[r²SCAN+rVV10] m-HfO2(-111) surface, adsorbate-free, reaction InMe3 → InMe2* + Me* (dissociative adsorption), 1.31 nm² cell (remark: not checked against measurements): pre-reaction adsorption energy (negative = energetically favorable) = -1.59 eV, ΔE_rxn (separated reactants → product) = -1.40 eV
[RPBE//r²SCAN+rVV10] unpassivated Si0.5Ge0.5(100), p(2×2) buckled-dimer reconstruction, etch step CHF3(g) → CHF2 (on 1 Ge) + F (on 1 Si) (CHF3 breaking its C-F bond), 1.22 nm² cell (remark: not checked against measurements; one random arrangement of the alloy): energy of adsorption before reaction (negative = favourable) = 0.15 eV, reaction energy ΔEr (product relative to isolated reactants) = -1.52 eV
[rev-vdW-DF2//r²SCAN+rVV10] NH2/NH-terminated β-Si3N4(0001) (6.0 and 6.0 nm⁻², respectively), reaction N-SiH2(NHtBu)* + H → N-SiH(NHtBu)* + H2 (hydrogen abstraction by a radical; following N-H* + SiH2(NHtBu)2 → N-SiH2(NHtBu)* + tBuNH2; the grafted Si is bonded to one NH of the surface), 1.50 nm² cell (remark: not checked against measurements; no other adsorption site was searched): pre-reaction adsorption energy (negative = energetically favorable) = -0.16 eV
[RPBE//r²SCAN+rVV10] α-quartz SiO2(10-10) with 7.6 vicinal silanols per nm², etch step (*O)3Si(OH) + H2O(g) → (*O)2Si(OH)2 + *OH (H2O breaking the Si-O back bond), 1.31 nm² cell (remark: not checked against measurements): energy of adsorption before reaction (negative = favourable) = -0.27 eV, reaction energy ΔEr (product relative to isolated reactants) = 0.48 eV, energy change on forming the product from the separated reactants at the most favourable site identified = 0.33 eV
[rev-vdW-DF2//r²SCAN+rVV10] otherwise H-covered Si(001)-2×1 with unrebonded SB steps, reaction Si3H8(g) → SiH(SiH3)2* + H* (dissociative adsorption) at two neighbouring atoms of a step's edge (bare Si and bare Si), 4.73 nm² cell (remark: not checked against measurements; its electronic state is in doubt): ΔE_ads before reaction (negative if bound) = -0.49 eV
[rev-vdW-DF2//r²SCAN+rVV10] clean Ge(001)-(2×1) surface, reaction GeH3SiH3(g) → GeH2SiH3* + H* (dissociative adsorption) at the two atoms of one dimer (bare Ge and bare Ge), 2.56 nm² cell (remark: not checked against measurements): ΔE_ads before reaction (negative if bound) = -0.51 eV, ΔE_rxn from the separated reactants to the product = -1.55 eV
[ωB97M-V//r²SCAN+rVV10] uncovered (0001) face of alpha-phase Al2O3, reaction Si2Cl6 → SiCl3* + SiCl3* (dissociative adsorption; SiCl3 = trichlorosilyl), 1.37 nm² cell (remark: not checked against measurements): ΔE_ads before reaction (negative if bound) = -1.07 eV, ΔE_rxn from the separated reactants to the product = -2.49 eV